1. WNbO4 (space group I-4m2), +2.4% biaxial strain in the (001) plane: MS2 density of states within about 0.2 eV of the Fermi level 0.267 states/eV per atom
2. Al2Ni9Nb (space group P4/mmm), -0.75% uniaxial strain along [100]: optB88-vdW volume 12 Å³ per atom